formula; symmetry; theory; CIELAB lightness; CIELAB a*; b* coordinate in CIELAB colour space; CIELAB chroma
orthorhombic BiHf; Pmmn, orthorhombic; r2SCAN+rVV10; 74; 0.00; 1; 1
orthorhombic Ga₄AuSr; Cmcm, orthorhombic; DFT (r2SCAN); 87; -1; 3; 3